a free-standing (011) film of 8 cation layers cut from polar orthorhombic (Pca21) HfO2, polar axis c, with 3 × (O replaced by NH) on each face per 37 Å² cell
functional: r²SCAN+rVV10
remark: not checked against measurements
polar displacement at the film centre normalised to bulk, projected on the bulk polarisation direction: 41 %
absolute in-plane polar displacement of the cations with respect to the anions at mid-film: 0.123 Å
cation off-centring towards the positive face, measured relative to the anions at the film centre: 0.046 Å

gas-phase dissociative ionization e⁻ + MoMeF5 → MoF5 + CH3⁺ + 2 e⁻
functional: PBE0-D3(BJ)//ωB97X-D3(BJ)
remark: not checked against measurements
reaction threshold energy from thermochemistry at 0 K: 11.02 eV

fluorinated β-Ga2O3(010), with 11.6 F per nm², reaction Ga(tfac)* + F* + Htfac(g) → Ga(tfac)2* + HF(g) (tfac = trifluoroacetylacetonate) at a top Ga atom (originally bonded to 3 F and 2 O), 1.37 nm² cell
functional: HSE06-D3(BJ)//r²SCAN+rVV10
remark: not checked against measurements; a state may be metastable; the surface is metastable, as it has a lower form
reaction energy of the ligand's uptake: 0.28 eV

PF2O* → PF2* + O* on Ir(111)
functional: rev-vdW-DF2
remark: this method missed its lab check
activation barrier relative to the adsorbed reactant: 1.79 eV

the reaction CoCl* → Co* + Cl* on Si-terminated CoSi2(111)
functional: optB88-vdW//rev-vdW-DF2
remark: the same calculation in rev-vdW-DF2 missed its lab check
activation barrier relative to the adsorbed reactant: 0.46 eV

clean TiN(100) surface, surface Ti atom (bonded to 5 N, and to F of the adsorbate; 0.1 Å below the adsorbate-free surface's top heavy atom; one of 4 alike) beside intact adsorbed SiF4, surface coverage 0.86 nm⁻²
functional: r²SCAN ΔSCF on r²SCAN+rVV10 geometries
remark: its lab check passed, but had no case like this; its calibration, in a metal, may not carry over
binding energy of the Ti 2p3/2 photoemission line (zero at the Fermi level, calibrated using one measured line): 454.80 eV

InAs (F-43m) with Ge on 6.25% of the As sites (1.1×10²¹ cm⁻³), periodic array of neutral dopants, at the undoped r2SCAN+rVV10 lattice, no spin-orbit coupling
functional: r²SCAN
remark: not checked against measurements
hole Fermi energy Ev − EF of the undoped host at equal hole density in the rigid-band approximation: 0.282 eV
g(EF) of the undoped host in the rigid-band model at equal hole concentration: 6.3e+21 per eV per cm³

α-quartz SiO2 (P3_221, no. 154), complex formed by a magnesium atom occupying a silicon lattice site and a boron atom occupying a silicon lattice site, charge -2, spin 1/2, about C1 symmetry, nucleus: Si with 4 O at 1.59 to 1.64 Å, 3.73 Å from the atom with the most spin
functional: DD-PBE0 on HSE06 geometries
remark: the isotropic part lacks core polarization
isotropic hyperfine constant a(²⁹Si): 0.41 MHz
anisotropic part b of the silicon-29 hyperfine interaction (where A∥ = a + 2b): -0.30 MHz

AuCu3-type YSn3
functional: r²SCAN
remark: not checked against measurements
total Fermi surface area, summed over both spins: 33.6 Å⁻²
vF (Fermi-surface average): 11.0 ×10⁵ m/s
DOS at EF: 0.545 states/(eV atom)

splitting of Rh(C2H4)Cl2* into co-products RhCl2* and C2H4* on the (111) face of rhodium
functional: rev-vdW-DF2
remark: this method missed its lab check
activation barrier relative to the adsorbed reactant: 0.40 eV

Si, complex formed by germanium at a substitutional site and boron at a substitutional site, charge state -1, C_3v symmetry
functional: HSE06 at r²SCAN's lattice
B–Si separation averaged over 3 neighbours of the defect's boron atom (64-site supercell, single-k-point sampling): 2.081 Å

B-O bond breaking by HF(aq) plus H3O⁺(aq) in B2O3 modeled as a B(OH)2-OB(OH)2 cluster, 3 additional explicit water molecules, 1 M preassociated etchant, associative pathway
functional: PBE0-D3(BJ)/SMD//B3LYP-D4
remark: this method missed its lab check; in ωB97M-V/SMD it lies below a neighboring minimum, so is no barrier from that side
ΔG(TS2, 2 H transfers) vs. separated reactants at 25 °C: 20.5 kJ/mol

gas-phase reaction Ti(C5Me5)(OEt)3 → Ti(C5Me5)(OEt)2 + OEt
functional: a collision-limit estimate on ωB97M-V//PBE0-D3(BJ)
remark: not checked against measurements
upper-limit estimate of log10(k∞ / s⁻¹) at T = 200 °C: -17.5
upper-limit estimate of log10(k∞ / s⁻¹) at T = 300 °C: -10.8
upper-limit estimate of log10(k∞ / s⁻¹) at T = 400 °C: -6.1

near-interface V_O, monoclinic HfO2(001) on amorphous SiO2, z = 0.6 Å into a-SiO2 (z = 0 at interface 1), bonding neighbors: 1 Hf, 1 Si
functional: HSE06
remark: one site in one model; shallow levels aren't counted
preferred charge state with EF at the top of the valence band of monoclinic HfO2: 2 e
stable charge state for a Fermi level at the conduction band bottom of monoclinic HfO2: -1 e

CH3C(CH2)(CH3)N adsorbed on Mo(110) precovered with 7.1 Cl per nm², 1.12 nm² cell
functional: rev-vdW-DF2
remark: the layer rearranges into a higher form than its reference, and a lower one may exist
net charge of the adsorbed species by Bader analysis: -1.12 e
change in surface work function after adsorption: -0.18 eV
ω_max of the adsorbate (harmonic): 3055 1/cm

α-Si3N4 (P31c, no. 159), carbon atom occupying a nitrogen lattice site, site 2a, first coordination shell 3 × Si, average site–Si distance 1.73 Å
functional: r²SCAN with HSE06 band edges
remark: this method missed its lab check on levels
ZPL energy for electron capture by the 0 charge state: 3.40 eV
relaxation energy E_rel (electron capture, initial charge 0): 0.82 eV
average phonon energy for electron capture in charge state 0: 92 meV
lower limit on the Huang–Rhys factor for electron capture by a center of charge 0: 8.9
classical activation energy for non-radiative electron capture by a centre of charge 0: 2.02 eV
emission FWHM at 300 K for electron capture in charge state 0: 0.66 eV

tetragonal (P42/nmc) Hf0.5Zr0.5O2 with Gd on 3.12% of the cation sites and Ta on 3.12% of the cation sites, stress-free, one quasi-random Hf15Zr15GdTaO64 cell
functional: r²SCAN
remark: not checked against measurements
shortest pseudocubic lattice parameter: 5.083 Å
intermediate pseudocubic lattice parameter: 5.086 Å
maximum pseudocubic lattice parameter: 5.231 Å

clean W(110), reaction HfCp(NMe2)3 → Hf(NMe2)3* + C5H5* (HfCp(NMe2)3 = (cyclopentadienyl)tris(dimethylamido)hafnium), 1.13 nm² supercell
functional: rev-vdW-DF2//r²SCAN+rVV10
remark: r2SCAN+rVV10 missed its lab check on barriers; a higher saddle may lie on the way; crowded by its periodic images; the adsorbed molecule has a nearly broken bond; the saddle may be that of another motion
reaction barrier from the adsorbed state: 1.25 eV

Y-doped antipolar orthorhombic Pbca Hf0.5Zr0.5O2 with 6.25% Y on the cation sites and 1.56% charge-compensating O vacancies on the O sites, epitaxially strained to the (001) plane of the polar phase at 0% biaxial strain, in its own lowest-energy orientation, single Hf15Zr15Y2O63 SQS
functional: HSE06 on r²SCAN+rVV10 geometries
remark: not checked against measurements
HOMO offset relative to the polar Pca2_1 film, with levels aligned at the anions: -0.09 eV
CBM relative to the polar Pca21 film's CBM, anion-aligned: 0.03 eV

amorphous In-Ga-Zn oxide (In:Ga:Zn = 3:1:2), O atom (neighbours Zn at 1.90 Å (which has 4 O), In at 2.15 Å (5 O), In at 2.17 Å (6 O), In at 2.35 Å (6 O)), defect-free, quenched sample 3
functional: HSE06 ΔSCF on r²SCAN geometries
remark: not checked against measurements; a learned potential made the glass
EB(O 1s) − ⟨EB(O 1s, defect-free film)⟩: 0.53 eV

gas-phase abstraction pathway from PtF6 + CH3 to PtF5 + CH3F
functional: ωB97X-D3(BJ)
Hirshfeld atomic charge of platinum in product 1: 1.01 e
r_C–F (new bond in product 2): 1.39 Å
Mayer bond order of the second product's new carbon–fluorine bond: 0.86
Hirshfeld charge at the C center of the second product: -0.01 e

the gas-phase dissociation ZrCp(OH)3⁺ → ZrCp(OH)2 + OH⁺
functional: ωB97M-V//ωB97X-D3(BJ)
remark: not checked against measurements
energy of dissociation at 0 K: 9.80 eV

isolated neutral Cr–Au atom pair, putative electronic ground state
functional: scalar-relativistic r²SCAN
energy of the HOMO with the atoms 2.2 Å apart: -4.54 eV

clean NiAl(110) surface, C atom (in CO; bonded to O, and to Ni of the surface) of reacted COS (split into CO (on Ni) and S (on Al and Ni)), surface coverage 1.08 nm⁻²
functional: RPBE ΔSCF on r²SCAN+rVV10 geometries
remark: not checked against measurements; other products may be lower
C 1s core-electron binding energy shift (ΔCEBE) from the C with bonded neighbours O and S in COS vapour, once the pre-adsorption work function is added to the surface value: -4.41 eV

CH3CH2CH2CH3 adsorbed on Ru/Si-terminated CsCl-type RuSi(110)
functional: rev-vdW-DF2
change in zero-point energy upon adsorption: -0.03 eV
net charge of the adsorbed species by Bader analysis: 0.00 e
work function change upon adsorption at one adsorbate per 0.97 nm²: -0.57 eV
ω_max of the adsorbate (harmonic): 3012 1/cm

HfCl4 on Si0.5Ge0.5(100)-(2×1):H, one H on every dimer atom, adsorbed as the whole molecule, 0.82 per square nanometre
functional: HSE06-D3//r²SCAN+rVV10
remark: not checked against measurements; one random arrangement of the alloy
adsorption energy, defined as E(adsorbate/surface) − E(surface) − E(free adsorbate): -0.75 eV

Ti substituting for Si at the coherent interface of C54 TiSi2(001) with O-terminated α-quartz SiO2(0001), one antisite atom per 0.59 nm², matched at 1:1 surface cells, rotated by 0.1°, SiO2 strained by -2.9% and -3.4%, with a the shortest axis and c the longest
functional: RPBE
remark: not checked against measurements; an idealized interface, with no sites tried inside the SiO2; the antisite atom relaxes over 1 Å off that site
lowest segregation energy, referenced to a substitutional site in bulk TiSi2 (negative values favour segregation): -2.11 eV

GaAs, complex formed by interstitial hydrogen and a nitrogen atom occupying an arsenic lattice site, charge +1, C3v symmetry, local vibrational mode: the 3rd highest of 4, 2-fold degenerate
functional: r²SCAN
vibrational frequency in the harmonic approximation: 429 1/cm
vibrational wavenumber in the harmonic approximation using a cell with 64 sites and a single k point: 430 1/cm
harmonic frequency with the defect's H replaced by D: 412 1/cm
harmonic frequency ω with nitrogen-15 substituted for the defect's nitrogen-14 atom: 417 1/cm

CHCHC adsorbate on γ-phase TiAl(110) with Al termination
functional: RPBE//rev-vdW-DF2
remark: the same calculation in rev-vdW-DF2 missed its lab check
reaction energy of formation from gaseous CH4 and gaseous H2: 4.37 eV

gaseous SiCl2BrI, name: bromodichloroiodosilane
functional: binary-encounter-Bethe (BEB) theory on Hartree-Fock orbitals with an ωB97M-V threshold
remark: not checked against measurements
maximum total electron-impact ionization cross section: 17.2 Å²
electron ionization (EI) cross-section peak energy: 64 eV

aluminum on the indium site with added hydrogen near the interface of a-Al2O3 on a-In3GaZn2O8, 0.1 Å from interface 1 on the amorphous Al2O3 side
functional: TASK
remark: one site in one model; shallow levels aren't counted; includes a wider rearrangement of the stack
most stable charge state over the full EF range of the a-In3GaZn2O8 bandgap: 1 e

YAl3N4 (Cm, no. 8), silicon atom occupying an yttrium lattice site, alloy with an ordered atomic arrangement
functional: r²SCAN
shortest Si–N bond length, q = +1: 1.75 Å
Si dopant offset from the lattice site at q = +1: 0.03 Å